Computed values

interstitial O in amorphous In-Ga-Zn oxide (In:Ga:Zn = 1:3:2), Fermi level at the conduction band minimum, against ½O2 / HSE06 (remark: a learned potential made the glass; not checked against measurements, and a related check on crystals missed) / standard deviation of the defect formation energy across sites (q = 0): 0.20 eV / standard deviation of the defect formation energy across sites (q = -2): 0.35 eV
H interstitial in 1:3:6 (In:Ga:Zn) amorphous In-Ga-Zn oxide, Fermi level at the conduction band minimum, against ½H2 / HSE06 (relaxed in HSE06) (remark: a learned potential made the glass; not checked against measurements; some of its traps are shallow in r2SCAN, and may ionise in a larger cell) / standard deviation of the defect formation energy across sites (q = -1): 0.43 eV
V_O in amorphous In-Ga-Zn-O (In:Ga:Zn = 4:1:1 at. ratio), Fermi level at the conduction band minimum, against ½O2 / HISS (remark: a learned potential made the glass; not checked against measurements) / standard deviation of the defect formation energy across sites (q = +2): 0.64 eV
F interstitial defect in a low-density amorphous InGaZnO$_{4}$ network (5.24 g cm⁻³), Fermi level at the conduction band minimum, against ½F2 / DD-PBE0 (remark: a learned potential made the glass; not checked against measurements) / standard deviation of the defect formation energy across sites (q = -1): 0.25 eV
interstitial fluorine in amorphous indium gallium oxide (In:Ga = 1:5), Fermi level at the conduction band minimum, against ½F2 / HSE06 (relaxed in HSE06) (remark: a learned potential made the glass; not checked against measurements) / standard deviation of the defect formation energy across sites (q = -1): 0.25 eV
interstitial H in amorphous In2O3, Fermi level at the conduction band minimum, against ½H2 / HISS (remark: a learned potential made the glass; not checked against measurements) / standard deviation of the defect formation energy across sites (q = +1): 0.26 eV / RMS deviation of the formation energy from its site average (q = -1, q = -1 limited to hydride configurations): 0.36 eV
N_O in amorphous In-Ga-Zn-O (In:Ga:Zn = 2:1:2), Fermi level at the conduction band minimum, against ½N2 and ½O2 / DD-PBE0 (remark: a learned potential made the glass; not checked against measurements, and a related check on crystals missed; a single hole may be bound too weakly) / standard deviation of the defect formation energy across sites (q = 0): 0.15 eV
interstitial hydrogen in amorphous gallium zinc oxide (Ga:Zn = 1:1), Fermi level at the conduction band minimum, against ½H2 / HISS (remark: a learned potential made the glass; not checked against measurements; some of its traps are shallow in r2SCAN, and may ionise in a larger cell) / standard deviation of the defect formation energy across sites (q = -1): 0.36 eV
an O vacancy holding one H in amorphous In-Ga-Zn oxide (In:Ga:Zn = 1:2:1), Fermi level at the conduction band minimum, against ½O2 and ½H2 / DD-PBE0 (remark: a learned potential made the glass; not checked against measurements) / standard deviation of the defect formation energy across sites (q = +1): 0.33 eV
an O vacancy in amorphous In-Zn oxide (In:Zn = 5:1), Fermi level at the conduction band minimum, against ½O2 / HSE06 (relaxed in HSE06) (remark: a learned potential made the glass; not checked against measurements) / standard deviation of the defect formation energy across sites (q = +2): 0.67 eV
interstitial Cl in amorphous In-Ga oxide (In:Ga = 2:1), Fermi level at the conduction band minimum, against ½Cl2 / DD-PBE0 (remark: a learned potential made the glass; not checked against measurements) / standard deviation of the defect formation energy across sites (q = -1): 0.29 eV
F interstitial in 3:1:2 (In:Ga:Zn) amorphous In-Ga-Zn oxide, Fermi level at the conduction band minimum, against ½F2 / HISS (remark: a learned potential made the glass; not checked against measurements) / standard deviation of the defect formation energy across sites (q = -1): 0.32 eV
N on O's site in amorphous In-Ga-Zn oxide (In:Ga:Zn = 3:1:1), Fermi level at the conduction band minimum, against ½N2 and ½O2 / r2SCAN (remark: a learned potential made the glass; not checked against measurements, and a related check on crystals missed) / standard deviation of the defect formation energy across sites (q = +1): 0.50 eV / standard deviation of the defect formation energy across sites (q = -1): 0.21 eV
O-site F in amorphous In-Ga mixed oxide ([In]:[Ga] = 1:2), Fermi level at the conduction band minimum, against ½F2 and ½O2 / HISS (remark: a learned potential made the glass; not checked against measurements; some sites trap no further electrons) / standard deviation of the defect formation energy across sites (q = +1): 0.40 eV
Cl on O's site in amorphous Ga-Zn oxide (Ga:Zn = 1:5), Fermi level at the conduction band minimum, against ½Cl2 and ½O2 / HSE06 (remark: a learned potential made the glass; not checked against measurements) / standard deviation of the defect formation energy across sites (q = +1): 0.63 eV
O-site Cl in amorphous In-Zn mixed oxide ([In]:[Zn] = 1:1), Fermi level at the conduction band minimum, against ½Cl2 and ½O2 / HSE06 (relaxed in HSE06) (remark: a learned potential made the glass; not checked against measurements; some sites trap no further electrons) / standard deviation of the defect formation energy across sites (q = +1): 0.35 eV